Computed values

* BiZn2O3(OH)3 [P21/m]: DD-RSH-CAM with spin-orbit coupling computed excess of the smallest direct bandgap over the fundamental bandgap at the DD-RSH-CAM level 0.05 eV
* Tl2ThTe3 [Fddd]: r²SCAN+rVV10 computed smallest direct gap 1.86 eV
* TiMoSb [No. 139]: r2SCAN bulk modulus B$_0$ 107 GPa
* CuGe$_8$Se$_8$ [No. 160]: r²SCAN+rVV10 mean atomic volume 23.3 A^3/atom
* LaBi2Cu3O3S3 [Pmmn], interstitial H: the study of a defect (r²SCAN, against HSE06's band edges) defect formation energy at mid-gap under the most favorable growth conditions 1.81 eV
* C15 ScNi$_2$, (311) slab, nonmagnetic calculation: r2SCAN E$_{surf}$ 2.06 J/m^2
* Li3CuO2 [Ibam]: r2SCAN bulk modulus B$_0$ 89 GPa
* alpha-Ta$_2$C [No. 164], (01-11) slab: r2SCAN work function φ 4.46 eV
* Th$_3$HfO$_8$ [No. 14], (41-1) slab: r2SCAN E$_{surf}$ 0.93 J/m^2
* Hf5C4N [Immm], (010) surface: r2SCAN work function φ 3.41 eV
* Sr$_2$YSc$_2$O$_6$ [No. 139]: r2SCAN magnetic moment per atom 0.00 μ_B/atom
* Zr$_5$OsTe$_3$ [No. 12]: r2SCAN density 7.89 g/cm³, ΔE vs. competing phases 108 meV per atom, cohesive energy E$_c$ 5.58 eV atom⁻¹, DOS(E$_F$) 0.74 per eV per atom